DFT results

ScHf2Zr in R3m, #160 was studied in DFT-r2SCAN, where its bare plasma frequency ωpl equals 3.61 eV, its √⟨v_F²⟩ equals 2.93 ×10⁵ m/s, its interconnect figure of merit ρλ equals 11.9 ×10⁻¹⁶ Ω m², its lowest plasma frequency ωp equals 2.94 eV, its maximum plasma energy ħω_p equals 3.91 eV and its ρλ product along the best axis equals 10.3 ×10⁻¹⁶ Ω m².
Within DFT-r2SCAN, MgZr5Ni6 in Immm, #71 is found to have a bare plasma frequency ωpl of 3.19 eV, a √⟨v_F²⟩ of 2.76 ×10⁵ m/s, an interconnect figure of merit ρλ of 14.7 ×10⁻¹⁶ Ω m², a lowest plasma frequency ωp of 2.62 eV, a maximum plasma energy ħω_p of 3.47 eV and a ρλ product along the best axis of 12.5 ×10⁻¹⁶ Ω m².
Within DFT-r2SCAN, ZrTiSnC in P63mc is found to have a bare plasma frequency ωpl of 4.65 eV, a √⟨v_F²⟩ of 5.83 ×10⁵ m/s, an interconnect figure of merit ρλ of 14.2 ×10⁻¹⁶ Ω m², a lowest plasma frequency ωp of 3.22 eV, a maximum plasma energy ħω_p of 5.21 eV and a ρλ product along the best axis of 11.4 ×10⁻¹⁶ Ω m².
Within DFT-r2SCAN, MgNiZn in Imma, #74 is found to have a bare plasma frequency ωpl of 5.35 eV, a √⟨v_F²⟩ of 6.33 ×10⁵ m/s, an interconnect figure of merit ρλ of 11.6 ×10⁻¹⁶ Ω m², a lowest plasma frequency ωp of 3.83 eV, a maximum plasma energy ħω_p of 6.39 eV and a ρλ product along the best axis of 8.29 ×10⁻¹⁶ Ω m².
Within DFT-r2SCAN, Ni3SiB in C2/m, #12 is found to have a bare plasma frequency ωpl of 3.29 eV, a √⟨v_F²⟩ of 3.83 ×10⁵ m/s, an interconnect figure of merit ρλ of 18.9 ×10⁻¹⁶ Ω m², a lowest plasma frequency ωp of 2.47 eV, a maximum plasma energy ħω_p of 4.15 eV and a ρλ product along the best axis of 12.8 ×10⁻¹⁶ Ω m².
La10Sn3P3 in P-62m, #189 was studied in DFT-r2SCAN, where its bare plasma frequency ωpl equals 1.32 eV, its √⟨v_F²⟩ equals 1.59 ×10⁵ m/s, its interconnect figure of merit ρλ equals 51.9 ×10⁻¹⁶ Ω m², its lowest plasma frequency ωp equals 1.30 eV, its maximum plasma energy ħω_p equals 1.33 eV and its ρλ product along the best axis equals 49.1 ×10⁻¹⁶ Ω m².
Within DFT-r2SCAN, ZrTiAl4 in F-43m is found to have a bare plasma frequency ωpl of 1.56 eV, a √⟨v_F²⟩ of 3.13 ×10⁵ m/s and an interconnect figure of merit ρλ of 70.2 ×10⁻¹⁶ Ω m².
SrNiSi in Pnma, #62 was studied in DFT-r2SCAN, where its bare plasma frequency ωpl equals 2.37 eV, its √⟨v_F²⟩ equals 2.97 ×10⁵ m/s, its interconnect figure of merit ρλ equals 27.6 ×10⁻¹⁶ Ω m², its lowest plasma frequency ωp equals 1.62 eV, its maximum plasma energy ħω_p equals 2.90 eV and its ρλ product along the best axis equals 20.7 ×10⁻¹⁶ Ω m².
Sc5PtAg4 in P4/mmm was studied in DFT-r2SCAN, where its bare plasma frequency ωpl equals 4.86 eV, its √⟨v_F²⟩ equals 5.21 ×10⁵ m/s, its interconnect figure of merit ρλ equals 11.3 ×10⁻¹⁶ Ω m², its lowest plasma frequency ωp equals 4.19 eV, its maximum plasma energy ħω_p equals 5.16 eV and its ρλ product along the best axis equals 10.1 ×10⁻¹⁶ Ω m².
Within DFT-r2SCAN, SrPdSbO6 in P312 is found to have a bare plasma frequency ωpl of 0.83 eV, a √⟨v_F²⟩ of 0.77 ×10⁵ m/s, an interconnect figure of merit ρλ of 59.0 ×10⁻¹⁶ Ω m², a lowest plasma frequency ωp of 0.80 eV, a maximum plasma energy ħω_p of 0.88 eV and a ρλ product along the best axis of 54.5 ×10⁻¹⁶ Ω m².
FeCoGa2 in P4/mmm was studied in DFT-r2SCAN, where its bare plasma frequency ωpl equals 3.16 eV, its √⟨v_F²⟩ equals 3.67 ×10⁵ m/s and its interconnect figure of merit ρλ equals 19.2 ×10⁻¹⁶ Ω m².
Within DFT-r2SCAN, Nb4InGaB2 in P-6m2, #187 is found to have a bare plasma frequency ωpl of 2.95 eV, a √⟨v_F²⟩ of 4.32 ×10⁵ m/s, an interconnect figure of merit ρλ of 27.2 ×10⁻¹⁶ Ω m², a lowest plasma frequency ωp of 2.61 eV, a maximum plasma energy ħω_p of 3.10 eV and a ρλ product along the best axis of 26.5 ×10⁻¹⁶ Ω m².